formula, space group, system, theory, remark, result
trigonal In3AlGa2As6, "P31m, trigonal", -, DFT (PBEsol), -, theoretical density 5.233 g/cm³; ⟨dNN⟩ 2.501 Å; length of lattice vector a 7.172 Å; c-axis lattice parameter 6.841 Å; average of the 4 shortest interatomic distances from the As site 2.547 Å
monoclinic PtNi3SiGe3, "Pm, monoclinic", shear strain of +1.5% between the [100] and [010] directions, MACE-MPA-0 (machine-learned potential), -, strain energy Es 0.854 meV atom⁻¹; tangential stress 1.286 GPa
Zn6SSe3Te2, P3m1, -, PW91, -, calculated Eg 0.3 eV
monoclinic Sn3CdO4, "C2/m, monoclinic", +3.6% (001) biaxial strain, HSE06@PBE, -, calculated Eg 1.6 eV
hexagonal ScLu2AlO6, "P-6m2, hexagonal", -, MACE-MPA-0+D3(BJ) (machine-learned potential), without LO-TO splitting, maximum zone-center phonon frequency (no LO-TO splitting) 806 cm⁻¹
trigonal ordered Sc0.5Ga0.5N, "P3m1, trigonal", lattice fixed to that of ScAlN2, HSE06 hybrid DFT, -, calculated Eg 3.7 eV
orthorhombic Hf4Ti4Co7In15, "Imm2, orthorhombic", -, DFT (PBE), -, length of lattice vector a 9.135 Å; length of lattice vector b 9.194 Å; c-axis lattice parameter 13.03 Å
Y4MnFe3Si4, P-4m2, on the lattice of La4MnFe3Si4, DFT (PBEsol), -, DOS near EF (about ±0.4 eV) 0.961 states/eV per atom; spin polarization near the Fermi level -17.98 %; maximum local spin moment 2.160 μB
trigonal LaBiIn2O6, "P-3m1, trigonal", -0.8% (0001) biaxial strain, DFT (PBEsol), -, length of lattice vector a 3.740 Å; c-axis lattice parameter 12.55 Å; theoretical density 7.354 g/cm³; ⟨dNN⟩ 2.167 Å; smallest first-neighbour distance of indium 2.091 Å; longest In–neighbour distance in the first coordination sphere 2.160 Å
rhombohedral AgGaSn2O6, "R3, rhombohedral", -, DFT (PBE), -, theoretical density 6.864 g/cm³; ⟨dNN⟩ 2.068 Å; length of lattice vector a 5.485 Å; c-axis lattice parameter 14.23 Å; average of the 3 shortest interatomic distances from the Ag site 2.279 Å
monoclinic MgCoMo2O8, "C2/m, monoclinic", -, r2SCAN meta-GGA, -, "calculated k-mesh bandgap (can be wider than the actual bandgap, values under 0.1 eV given as 0) 1.55 eV"
MgZr11Si8, P4/m, -, optB88-vdW, -, DOS near EF (about ±0.4 eV) 0.615 states/eV per atom